Calculated properties

Compound; Symmetry; System; expt.; Theory; Remark; Result
ReO3(10-10) surface; No. 191; 6.2 Å film; bulk ReO3 (phase not stated): band gap 0 eV (metallic, no gap); hybrid DFT (HSE06); -; calculated energy gap 0.00 eV
Hg3Zn3SeTe5; No. 6; Cd substitutional on Hg (site 2 of 3), 1 in 6; -; TASK; -; "calculated largest spacing between adjacent energy levels near the Fermi level 0.868 eV; calculated energy of the lowest unoccupied state relative to the highest occupied state 0.868 eV"
CsKPdH2(110) surface; No. 107; 9.0 Å film; -; TPSS; doubtful: it includes the strain energy of another functional's geometry; surface formation energy 0.14 J/m²
Ru4SeCl9Br2; No. 1; middle pair; -; HSE06+D3(BJ); doubtful: it includes the strain energy of another functional's geometry; pair binding energy (negative = bound) 0.178 eV
SrAuP(001) surface; No. 198; 9.8 Å film; -; r2SCAN+SOC; -; ionization potential (IP) 3.82 eV
ScCuZrSe4; No. 74; Ti substitutional on Sc, 1 in 4; -; OFR2; doubtful: the moment doesn't fit the electron count, so bands are partly filled on this k-mesh; calculated energy of the lowest unoccupied state relative to the highest occupied state 0.000 eV
AgNCO; No. 11; H substitutional on O, 1 in 8; -; HSE06+D3(BJ); -; "calculated largest spacing between adjacent energy levels near the Fermi level 2.402 eV; calculated energy of the lowest unoccupied state relative to the highest occupied state 0.000 eV"
ScSe2; -; Zr substitutional on Sc in a sheet, 1 in 12; -; DFT (r2SCAN); -; substitutional energy 0.69 eV
Y4Ga2N(001) surface; No. 139; 14.8 Å film; -; DFT (PBEsol); -; calculated energy gap 0.00 eV
Pd2BiO4; No. 2; Sn substitutional on Bi, 1 in 4; -; DFT (PBEsol); -; density of states N(E) averaged over approximately EF ± 0.4 eV 0.225 states/eV per atom
CsMnCl3; Pm-3m; Fe substituting for Mn, 1 in 8; -; DFT (PBEsol); doubtful: the run may have ended in a false, metastable or unconverged electronic or spin state; "calculated largest spacing between adjacent energy levels near the Fermi level 1.373 eV; calculated energy of the lowest unoccupied state relative to the highest occupied state 0.000 eV"
Nb2Cu(101) surface; No. 140; 5.7 Å film; -; hybrid DFT (HSE06); -; calculated energy gap 0.00 eV